Simulation summary

The V_In–Si_Ga pair in ZnGaInO4 [P2/m, No. 10] (Ga and Zn ordered in rows, charge -1, spin 1/2, on the In site with 6 O at a mean 2.19 Å, about C1 symmetry, nucleus: Si with 4 O at 1.62 to 1.68 Å, part of the defect, 3.82 Å from the atom with the most spin) was studied in DD-PBE0 on HSE06 geometries (remark: the isotropic part lacks core polarization), where its Si-29 contact hyperfine constant equals 0.20 MHz and its axial spin-dipolar term b of the ²⁹Si A-tensor (A∥ = a_iso + 2b) equals -0.27 MHz.
Within r2SCAN+rVV10, a C atom (in C12H31MoN4; bonded to 3 H and C; C-C 1.54 Å; one of 3 alike) of the adsorbed product of the step O-H* + Mo(NtBu)2(NMe2)2 → O-Mo(NtBu)(NHtBu)(NMe2)2* on α-cristobalite SiO2(101) with 4.9 single silanols per nm² (coverage 0.61 per nm²) (remark: the product may have lower forms) is found to have a d(C–H) of 1.09 Å and a vertical distance above the highest heavy atom of the adsorbate-free surface of 5.8 Å.